Computed values

A sheet of MoSSe [Cm] (1 layer) was studied in LDA (remark: doubtful), where its IP equals 5.60 eV. The (110) facet of Sn [Ia-3] (H-passivated thin film, t = 5.6 Å) was studied in PBEsol, where its IP equals 4.78 eV. Within HSE06@PBE, a (11-20) thin film of CdHgS2 (≈8-Å-thick layer, film plane {110} in the underlying cubic frame, outermost S exchanged for Te) is found to have an IP of 5.31 eV. Within WC, the (11-20) facet of CuYOS [R3m] (5.7-Å-thick slab) is found to have an IP of 3.86 eV. Within PBE, the (010) surface of LaYO3 [C2/m] (3.8 Å film) is found to have an IP of 4.20 eV. Within PBE+D3(BJ), the (110) facet of zincblende AlP [F-43m] (3.9-Å-thick slab) is found to have an IP of 5.85 eV. A 2D form of GeH [P-3m1] (layer count 1) was studied in PBE0@PBE, where its IP equals 5.54 eV. A (100) thin film of HfO2 (thickness: approx. 10 Å) was studied in PBEsol, where its IP equals 7.05 eV.